DFT results

CsIn₇S₉ [Pmmn, orthorhombic], at 600 kelvin by r2SCAN+rVV10 -> lattice thermal conductivity 0.66 W/(m K), isotopically pure lattice thermal conductivity 0.66 W/(m K), lattice thermal conductivity in 100 nm grains 0.61 W/(m K), lattice thermal diffusivity 0.42 mm²/s, isochoric heat capacity 1.58 MJ/(m³ K), heat capacity weighted anharmonic linewidth percent of frequency 7.2
MgNiSiO4 [Pnma], at 300 K by r2SCAN+U -> lattice thermal conductivity (a) 7.8 W/(m K), lattice thermal conductivity (b) 11 W/(m K), lattice thermal conductivity (c) 12 W/(m K)
Ba₂Ag(PO₄)₂ [C2/m, monoclinic], at 600 kelvin by r2SCAN -> lattice thermal conductivity (a) 1.6 W/(m K), lattice thermal conductivity (b) 1.7 W/(m K), lattice thermal conductivity (c) 1.3 W/(m K)
SrZn₂O₃ [Immm, orthorhombic], at 300 kelvin by r2SCAN -> lattice thermal conductivity (a) 4.5 W/(m K), lattice thermal conductivity (b) 5.1 W/(m K), lattice thermal conductivity (c) 4.2 W/(m K)